With SevenNet-l3i5 (machine-learned potential), we obtain for neutral Si on the Pd site (Si_Pd) (site 1 of 3) in Pd4MgSr2Si3 in P-4m2 (vs. pure elements, 40 atoms/cell) an energy of formation of 0.93 eV.
With PET-MAD-S 1.6 (machine-learned potential), we obtain for a neutral Al vacancy (V_Al) (site 4 of 4) in ordered In0.125Ga0.25Al0.625N in Pmm2 (vs. pure elements, 32 atoms/cell) an energy of formation of 8.04 eV.
Calculations on neutral Zr on the Mo site (Zr_Mo) in MoZrHfN3 in P63mc (vs. pure elements, 48 atoms/cell) with PBEsol yield an energy of formation of -4.14 eV.
With PET-MAD-S 1.6 (machine-learned potential), we obtain for a neutral Si vacancy (V_Si) in La2CaSi2 in P4/mbm (vs. pure elements, 30 atoms/cell) an energy of formation of 2.51 eV.
Calculations on neutral Hf on the Au site (Hf_Au) in AuPd2Hf in P4/mmm (vs. pure elements, 32 atoms/cell) with MS-B86bl (remark: doubtful: it includes the strain energy of another functional's geometry) yield an energy of formation of 0.30 eV.
With optB88-vdW, we obtain for a neutral C interstitial in Ti6AuAs2 in P31m (27-atom cell, from the pure elements) (remark: doubtful: it includes the strain energy of another functional's geometry) an energy of formation of 0.71 eV.
With SevenNet-l3i5 (machine-learned potential), we obtain for a neutral Ag vacancy (V_Ag) in CuPt-type AgPd (supercell size: 32 atoms, chemical potential limit: Pd-rich) an energy of formation of 0.89 eV.
Calculations on a neutral S-on-Te antisite (site 2 of 2) in Pb4SSeTe2 in P2/m (32-atom cell, from the pure elements) with LDA (remark: doubtful: it includes the strain energy of another functional's geometry) yield an energy of formation of -0.25 eV.
With SevenNet-l3i5 (machine-learned potential), we obtain for a neutral Ag vacancy (V_Ag) in Al7AgCa2 in P4mm (vs. pure elements, 40 atoms/cell) an energy of formation of 1.08 eV.
Calculations on a neutral Pd vacancy (V_Pd) in ZnNiPd2Sc4 in R-3m (vs. pure elements, 32 atoms/cell) with MACE-MPA-0 (machine-learned potential) yield an energy of formation of 2.33 eV.
Calculations on neutral Ta on the vanadium site (Ta_V) in Ru5VTa2 in Pbam (vs. pure elements, 32 atoms/cell) with LDA (remark: doubtful: it includes the strain energy of another functional's geometry) yield an energy of formation of -0.35 eV.
With PET-OMat-S (machine-learned potential), we obtain for a neutral P vacancy (V_P) (site 3 of 4) in ordered Ga0.5Al0.5BP2 in Cm (vs. pure elements, 32 atoms/cell) an energy of formation of 3.83 eV.